Calculated properties

[r²SCAN ΔSCF on r²SCAN+rVV10 geometries] α-cristobalite SiO2(101) with 4.9 single silanols per nm², C atom (in C10H10ClHf; bonded to H, 2 C and Hf; one of 10 alike) of the adsorbed product of the step O-H* + HfCp2Cl2 → O-Hf(C5H5)2Cl* + HCl, coverage 0.61 per nm² (remark: not checked against measurements; the product may have lower forms): core-level C 1s binding-energy shift (relative to C bonded to H, 2 C and Hf in gaseous HfCp2Cl2) = 0.03 eV
[PBEsol ΔSCF on r²SCAN geometries] m-HfO2, interstitial copper neighboring oxygen-site carbon, charge -1, on the O site with 4 Hf at 2.14 to 2.25 Å, atom: C with 1 Cu at 1.92 Å and 4 Hf at 2.13 to 2.22 Å, part of the defect (remark: such values missed their lab check): C 1s binding energy minus that of interstitial carbon in charge state +4 = -10.76 eV